(1 0 0)-oriented IrBaGe surface (P4/nmm), 10.5 Å film / r²SCAN+SOC (remark: doubtful: it includes the strain energy of another functional's geometry) / E_surf 0.78 J m⁻²